Q: What does r²SCAN give for Ag₁₅InSn₇TcSe₈S₁₆ (space group P1)?
A: The ΔEf is -0.29 eV atom⁻¹.

Task: estimate the r²SCAN result for interstitial H in Zr3Ni3Sb4 (space group I-43d).
Answer: Eb of one added H atom -1.06 eV, volume change on inserting one H atom 3.9 Å3 and net cell magnetic moment change ΔM for one added H atom 0.00 μB

Q: What does PBEsol give for the Ta₃AsS₆(0001) surface (space group P6₃/mcm)?
A: The surface energy is 0.36 J/m^2.

Q: What does r²SCAN give for the LaThB₄C₂(0001) surface (space group R3̄m)?
A: The work function φ is 2.47 eV.

Q: What does HSE06 give for TlRhO₂(OH)₂ (space group Pm)?
A: The computed energy band gap is 2.21 eV.

Q: What does r²SCAN give for Co₃AlSi₄ (space group R3̄m)?
A: The shear modulus is 93 GPa and the tensile modulus is 240 GPa.

Q: What does r²SCAN give for Na₃Mg₂NbO₆ (space group P6₃22)?
A: The magnetization M is 0.00 Bohr magnetons per atom.

Q: What does r²SCAN+U give for BiCoO₄ (space group I4₁md)?
A: The magnetization M is 0.00 Bohr magnetons per atom.

Task: estimate the r²SCAN result for nickel digermanide (space group Cmcm).
Answer: mass per unit volume 6.31 g/cc, energy relative to competing phases 270 meV/atom, cohesive energy 4.04 eV atom⁻¹ and density of states at the Fermi energy 0.45 per eV per atom

Task: estimate the r²SCAN result for Rh₂HfGa (space group I4/mmm).
Answer: shear modulus 84 GPa and tensile modulus 223 GPa

Q: What does r²SCAN give for CaLa₃Co₄Al₈ (space group Cmcm)?
A: The shear modulus is 44 GPa and the tensile modulus is 110 GPa.

Q: What does r²SCAN give for the Mg₈Ga₁₁Sn₈As₂₇(101) surface (space group I4̄) (remark: may be polar)?
A: The surface energy is 0.68 J/m^2.